crystal, space group, case, method, remark, result
KNaLaNbO5, "P4/nmm, #129", "v_K defect, under the most favorable growth conditions for the defect", r2SCAN with HSE06 band edges, further charges may be stable, formation energy with Fermi level at valence band top (charge 0) 1.37 eV; formation energy with Fermi level at valence band top (charge -1) 2.62 eV
HfRh, Pm-3m, "(110) surface, ending in HfRh over HfRh", r2SCAN meta-GGA, -, surface energy 1.56 J/m²
GaN, -, Mg_Ga–Mg_Ga center, HSE06 hybrid DFT, -, transition level above valence band (-1/-2) 0.89 eV; transition level below conduction band (-1/-2) 2.31 eV
RhTe6I3, "R-3c, #167", F_I defect, r2SCAN+rVV10 with HSE06 band edges, -, zero phonon line (hole capture at charge -2) 1.02 eV; relaxation energy (hole capture at charge -2) 0.36 eV; mean phonon energy (hole capture at charge -2) 10 meV; lower bound on the Huang Rhys factor (hole capture at charge -2) 37.2; classical barrier to nonradiative capture (hole capture at charge -2) 0.30 eV; emission peak if radiative (hole capture at charge -2) 0.66 eV
(100)-oriented In4SbAs3 surface, "P-43m, #215", "terminated by a half-occupied layer of SbAs, with 2 In beneath", r2SCAN+rVV10, -, tensile surface stress averaged over directions 1.0 N/m
4H-SiC, P63mc, Ge on Si's site next to interstitial F, HSE06 hybrid DFT, shallow levels aren't counted, highest stable charge 1 e; lowest stable charge -1 e
(111)-oriented Ti6Ga2O surface, "Fm-3m, #225", "terminated by a half-occupied layer of O, with Ti3Ga beneath, from the bulk band edges", HSE06 hybrid DFT, -, electron affinity 4.33 eV
MnCrO4, Cmcm, "(110) surface, ending in O over Cr and 2 O", r2SCAN+U, -, outer atoms move out from slab middle (O) -0.14 Å